Task: estimate the DFT (r2SCAN) result for rhombohedral Pd<sub>2</sub>Zn<sub>3</sub> in R-3m.
Answer: unscreened plasma energy of the conduction electrons 6.57 eV, minimum Drude plasma frequency over polarization directions 4.89 eV, lowest plasmon excitation energy 12.91 eV, plasmonic figure of merit −ε′/ε″ at 633 nm 0.77, solar absorptance at zero transmittance 32 % and luminous transmittance T<sub>lum</sub> for a 10 nm thin film 34 %

Q: What does DFT (r2SCAN) give for orthorhombic Sr<sub>3</sub>Au<sub>3</sub>Al<sub>2</sub> in Cmcm?
A: The unscreened plasma energy of the conduction electrons is 2.59 eV, the minimum Drude plasma frequency over polarization directions is 1.71 eV, the lowest plasmon excitation energy is 8.65 eV, the plasmonic figure of merit −ε′/ε″ at 633 nm is 0.57, the solar absorptance at zero transmittance is 38 % and the luminous transmittance T<sub>lum</sub> for a 10 nm thin film is 35 %.

Task: estimate the DFT (r2SCAN) result for rhombohedral Sr<sub>2</sub>Pt<sub>3</sub>Cu in R-3m.
Answer: unscreened plasma energy of the conduction electrons 4.16 eV, minimum Drude plasma frequency over polarization directions 3.93 eV, lowest plasmon excitation energy 21.86 eV, plasmonic figure of merit −ε′/ε″ at 633 nm 0.06, solar absorptance at zero transmittance 43 % and luminous transmittance T<sub>lum</sub> for a 10 nm thin film 25 %

Q: What does DFT (r2SCAN) give for hexagonal GdPdP in P6<sub>3</sub>/mmc?
A: The unscreened plasma energy of the conduction electrons is 2.78 eV, the minimum Drude plasma frequency over polarization directions is 2.04 eV, the lowest plasmon excitation energy is 16.30 eV, the solar absorptance at zero transmittance is 56 %, the luminous transmittance T<sub>lum</sub> for a 10 nm thin film is 30 % and the hyperbolic spectral bandwidth Δ(ħω) is 0.15 eV.

Q: What does DFT (r2SCAN) give for monoclinic Pd<sub>8</sub>Cu<sub>2</sub>Si in C2/m?
A: The unscreened plasma energy of the conduction electrons is 3.74 eV, the minimum Drude plasma frequency over polarization directions is 2.93 eV, the plasmonic figure of merit −ε′/ε″ at 633 nm is 0.35, the solar absorptance at zero transmittance is 36 %, the luminous transmittance T<sub>lum</sub> for a 10 nm thin film is 23 % and the hyperbolic spectral bandwidth Δ(ħω) is 0.00 eV.

Task: estimate the DFT (r2SCAN) result for rhombohedral NaAmS<sub>2</sub> in R-3m.
Answer: unscreened plasma energy of the conduction electrons 1.64 eV, minimum Drude plasma frequency over polarization directions 0.82 eV, lowest plasmon excitation energy 1.01 eV, transparency bandwidth above the plasmon resonance 0.00 eV, solar absorptance at zero transmittance 80 % and luminous transmittance T<sub>lum</sub> for a 10 nm thin film 67 %

Task: estimate the DFT (r2SCAN) result for ScMo<sub>2</sub>AlC<sub>2</sub> MAX phase.
Answer: unscreened plasma energy of the conduction electrons 2.83 eV, minimum Drude plasma frequency over polarization directions 2.44 eV, lowest plasmon excitation energy 21.46 eV, solar absorptance at zero transmittance 49 %, luminous transmittance T<sub>lum</sub> for a 10 nm thin film 33 % and hyperbolic spectral bandwidth Δ(ħω) 0.00 eV

Q: What does DFT (r2SCAN) give for Mg2NiGe2 in C2/m?
A: The unscreened plasma energy of the conduction electrons is 4.76 eV, the minimum Drude plasma frequency over polarization directions is 3.67 eV, the lowest plasmon excitation energy is 15.76 eV, the solar absorptance at zero transmittance is 44 %, the luminous transmittance T<sub>lum</sub> for a 10 nm thin film is 23 % and the hyperbolic spectral bandwidth Δ(ħω) is 0.00 eV.

Q: What does DFT (r2SCAN) give for cubic Sr<sub>3</sub>Au<sub>4</sub>Al<sub>4</sub> in I-43m?
A: The unscreened plasma energy of the conduction electrons is 3.18 eV, the lowest plasmon excitation energy is 11.04 eV, the plasmonic figure of merit −ε′/ε″ at 633 nm is 0.34, the solar absorptance at zero transmittance is 39 %, the luminous transmittance T<sub>lum</sub> for a 10 nm thin film is 29 % and the average interband dielectric loss factor ε″ over the 800–2500 nm band is 37.

Task: estimate the DFT (r2SCAN) result for tetragonal Ca<sub>6</sub>AgGa in I4/mmm.
Answer: unscreened plasma energy of the conduction electrons 3.55 eV, minimum Drude plasma frequency over polarization directions 3.43 eV, lowest plasmon excitation energy 9.84 eV, plasmonic figure of merit −ε′/ε″ at 633 nm 1.9, solar absorptance at zero transmittance 29 % and luminous transmittance T<sub>lum</sub> for a 10 nm thin film 61 %

Task: estimate the DFT (r2SCAN) result for tetragonal NiRu<sub>2</sub>Ga<sub>3</sub> in P4/mmm.
Answer: unscreened plasma energy of the conduction electrons 5.28 eV, minimum Drude plasma frequency over polarization directions 3.85 eV, lowest plasmon excitation energy 20.27 eV, solar absorptance at zero transmittance 44 %, luminous transmittance T<sub>lum</sub> for a 10 nm thin film 31 % and hyperbolic spectral bandwidth Δ(ħω) 0.00 eV

Q: What does DFT (r2SCAN) give for tetragonal Pd<sub>5</sub>InSe in P4/mmm?
A: The unscreened plasma energy of the conduction electrons is 3.37 eV, the minimum Drude plasma frequency over polarization directions is 3.26 eV, the plasmonic figure of merit −ε′/ε″ at 633 nm is 0.40, the solar absorptance at zero transmittance is 39 %, the luminous transmittance T<sub>lum</sub> for a 10 nm thin film is 24 % and the hyperbolic spectral bandwidth Δ(ħω) is 0.00 eV.

Q: What does DFT (r2SCAN) give for tetragonal Sr<sub>2</sub>Rh<sub>4</sub>CuSn<sub>3</sub> in P-4m2?
A: The unscreened plasma energy of the conduction electrons is 3.28 eV, the minimum Drude plasma frequency over polarization directions is 2.55 eV, the lowest plasmon excitation energy is 12.51 eV, the plasmonic figure of merit −ε′/ε″ at 633 nm is 0.19, the solar absorptance at zero transmittance is 41 % and the luminous transmittance T<sub>lum</sub> for a 10 nm thin film is 30 %.

Task: estimate the DFT (r2SCAN) result for orthorhombic Sr<sub>2</sub>Pd<sub>3</sub>Al<sub>5</sub> in Ibam.
Answer: unscreened plasma energy of the conduction electrons 3.39 eV, minimum Drude plasma frequency over polarization directions 2.94 eV, lowest plasmon excitation energy 12.72 eV, plasmonic figure of merit −ε′/ε″ at 633 nm 1.1, solar absorptance at zero transmittance 33 % and luminous transmittance T<sub>lum</sub> for a 10 nm thin film 40 %

Task: estimate the DFT (r2SCAN) result for monoclinic Ag<sub>6</sub>Au<sub>5</sub>Zn in C2/m.
Answer: unscreened plasma energy of the conduction electrons 7.91 eV, minimum Drude plasma frequency over polarization directions 7.32 eV, plasmonic figure of merit −ε′/ε″ at 633 nm 6.3, solar absorptance at zero transmittance 15 %, luminous transmittance T<sub>lum</sub> for a 10 nm thin film 59 % and hyperbolic spectral bandwidth Δ(ħω) 0.00 eV

Q: What does DFT (r2SCAN) give for tetragonal Sc<sub>4</sub>ZrGa<sub>5</sub> in P4/mmm?
A: The unscreened plasma energy of the conduction electrons is 4.17 eV, the minimum Drude plasma frequency over polarization directions is 3.17 eV, the lowest plasmon excitation energy is 14.65 eV, the solar absorptance at zero transmittance is 45 %, the luminous transmittance T<sub>lum</sub> for a 10 nm thin film is 24 % and the hyperbolic spectral bandwidth Δ(ħω) is 0.00 eV.

Task: estimate the DFT (r2SCAN) result for cubic MnZn<sub>6</sub> in Fm-3m.
Answer: unscreened plasma energy of the conduction electrons 4.48 eV, lowest plasmon excitation energy 12.71 eV, plasmonic figure of merit −ε′/ε″ at 633 nm 0.34, solar absorptance at zero transmittance 32 %, luminous transmittance T<sub>lum</sub> for a 10 nm thin film 15 % and average interband dielectric loss factor ε″ over the 800–2500 nm band 49

Q: What does DFT (r2SCAN) give for tetragonal Y<sub>2</sub>AuAl in P4/mmm?
A: The unscreened plasma energy of the conduction electrons is 4.46 eV, the lowest plasmon excitation energy is 12.37 eV, the plasmonic figure of merit −ε′/ε″ at 633 nm is 0.02, the solar absorptance at zero transmittance is 45 %, the luminous transmittance T<sub>lum</sub> for a 10 nm thin film is 28 % and the hyperbolic spectral bandwidth Δ(ħω) is 0.00 eV.

Q: What does DFT (r2SCAN) give for tetragonal ZrRh<sub>4</sub>Zn<sub>2</sub>Ge in P4/mmm?
A: The unscreened plasma energy of the conduction electrons is 3.21 eV, the minimum Drude plasma frequency over polarization directions is 2.90 eV, the lowest plasmon excitation energy is 17.28 eV, the solar absorptance at zero transmittance is 46 %, the luminous transmittance T<sub>lum</sub> for a 10 nm thin film is 17 % and the hyperbolic spectral bandwidth Δ(ħω) is 0.00 eV.

Q: What does DFT (r2SCAN) give for tetragonal SrNi<sub>4</sub>Ga<sub>2</sub> in I4/mcm?
A: The unscreened plasma energy of the conduction electrons is 3.31 eV, the minimum Drude plasma frequency over polarization directions is 2.67 eV, the lowest plasmon excitation energy is 12.53 eV, the plasmonic figure of merit −ε′/ε″ at 633 nm is 0.31, the solar absorptance at zero transmittance is 41 % and the luminous transmittance T<sub>lum</sub> for a 10 nm thin film is 33 %.

Task: estimate the DFT (r2SCAN) result for NiCu2Au in P4/mmm.
Answer: unscreened plasma energy of the conduction electrons 5.95 eV, minimum Drude plasma frequency over polarization directions 5.62 eV, plasmonic figure of merit −ε′/ε″ at 633 nm 0.61, solar absorptance at zero transmittance 32 %, luminous transmittance T<sub>lum</sub> for a 10 nm thin film 27 % and hyperbolic spectral bandwidth Δ(ħω) 0.00 eV

Q: What does DFT (r2SCAN) give for hexagonal Co<sub>3</sub>Ni in P-6m2?
A: The unscreened plasma energy of the conduction electrons is 6.94 eV, the minimum Drude plasma frequency over polarization directions is 6.55 eV, the plasmonic figure of merit −ε′/ε″ at 633 nm is 0.26, the solar absorptance at zero transmittance is 30 %, the luminous transmittance T<sub>lum</sub> for a 10 nm thin film is 13 % and the hyperbolic spectral bandwidth Δ(ħω) is 0.00 eV.

Task: estimate the DFT (r2SCAN) result for orthorhombic Zr<sub>2</sub>PdPt<sub>5</sub> in Pbam.
Answer: unscreened plasma energy of the conduction electrons 2.38 eV, lowest plasmon excitation energy 12.84 eV, solar absorptance at zero transmittance 43 %, luminous transmittance T<sub>lum</sub> for a 10 nm thin film 11 %, hyperbolic spectral bandwidth Δ(ħω) 0.00 eV and average interband dielectric loss factor ε″ over the 800–2500 nm band 11

Q: What does DFT (r2SCAN) give for orthorhombic CaCu<sub>2</sub>Al<sub>10</sub> in Fmmm?
A: The unscreened plasma energy of the conduction electrons is 6.49 eV, the minimum Drude plasma frequency over polarization directions is 4.87 eV, the lowest plasmon excitation energy is 14.99 eV, the plasmonic figure of merit −ε′/ε″ at 633 nm is 0.85, the solar absorptance at zero transmittance is 20 % and the luminous transmittance T<sub>lum</sub> for a 10 nm thin film is 12 %.

Task: estimate the DFT (r2SCAN) result for hexagonal Ti<sub>6</sub>GaP<sub>2</sub> in P-62m.
Answer: unscreened plasma energy of the conduction electrons 2.30 eV, minimum Drude plasma frequency over polarization directions 1.75 eV, lowest plasmon excitation energy 18.87 eV, plasmonic figure of merit −ε′/ε″ at 633 nm 0.28, solar absorptance at zero transmittance 43 % and luminous transmittance T<sub>lum</sub> for a 10 nm thin film 31 %

Q: What does DFT (r2SCAN) give for MgCoGa in Imma?
A: The unscreened plasma energy of the conduction electrons is 4.68 eV, the minimum Drude plasma frequency over polarization directions is 4.23 eV, the lowest plasmon excitation energy is 15.34 eV, the plasmonic figure of merit −ε′/ε″ at 633 nm is 0.25, the solar absorptance at zero transmittance is 42 % and the luminous transmittance T<sub>lum</sub> for a 10 nm thin film is 25 %.

Q: What does r2SCAN+rVV10 give for tetragonal indium(I) selenide (In<sub>2</sub>Se) in I4<sub>1</sub>/amd?
A: The unscreened plasma energy of the conduction electrons is 2.97 eV, the minimum Drude plasma frequency over polarization directions is 2.86 eV, the lowest plasmon excitation energy is 13.53 eV, the solar absorptance at zero transmittance is 47 %, the luminous transmittance T<sub>lum</sub> for a 10 nm thin film is 19 % and the hyperbolic spectral bandwidth Δ(ħω) is 0.00 eV.

Task: estimate the DFT (r2SCAN) result for tetragonal BaCa<sub>2</sub>MgPt in P4/mmm.
Answer: unscreened plasma energy of the conduction electrons 3.10 eV, minimum Drude plasma frequency over polarization directions 2.89 eV, lowest plasmon excitation energy 7.39 eV, plasmonic figure of merit −ε′/ε″ at 633 nm 0.46, solar absorptance at zero transmittance 48 % and luminous transmittance T<sub>lum</sub> for a 10 nm thin film 44 %

Q: What does DFT (r2SCAN) give for cubic HfZrCo<sub>2</sub> in Fm-3m?
A: The unscreened plasma energy of the conduction electrons is 4.62 eV, the lowest plasmon excitation energy is 14.49 eV, the solar absorptance at zero transmittance is 50 %, the luminous transmittance T<sub>lum</sub> for a 10 nm thin film is 27 % and the average interband dielectric loss factor ε″ over the 800–2500 nm band is 17.

Q: What does r2SCAN+rVV10 give for orthorhombic Sr<sub>3</sub>Pd<sub>2</sub>Bi<sub>3</sub> in Cmcm?
A: The unscreened plasma energy of the conduction electrons is 2.47 eV, the minimum Drude plasma frequency over polarization directions is 2.09 eV, the lowest plasmon excitation energy is 11.92 eV, the solar absorptance at zero transmittance is 57 %, the luminous transmittance T<sub>lum</sub> for a 10 nm thin film is 38 % and the hyperbolic spectral bandwidth Δ(ħω) is 0.00 eV.

Task: estimate the DFT (r2SCAN) result for tetragonal Ca<sub>5</sub>MgZn<sub>4</sub> in P4/mmm.
Answer: unscreened plasma energy of the conduction electrons 5.65 eV, lowest plasmon excitation energy 11.33 eV, plasmonic figure of merit −ε′/ε″ at 633 nm 0.61, solar absorptance at zero transmittance 30 %, luminous transmittance T<sub>lum</sub> for a 10 nm thin film 40 % and hyperbolic spectral bandwidth Δ(ħω) 0.00 eV

Task: estimate the DFT (r2SCAN) result for tetragonal Ta<sub>2</sub>NiRu in I4/mmm.
Answer: unscreened plasma energy of the conduction electrons 5.64 eV, minimum Drude plasma frequency over polarization directions 4.22 eV, lowest plasmon excitation energy 16.05 eV, solar absorptance at zero transmittance 36 %, luminous transmittance T<sub>lum</sub> for a 10 nm thin film 15 % and hyperbolic spectral bandwidth Δ(ħω) 0.00 eV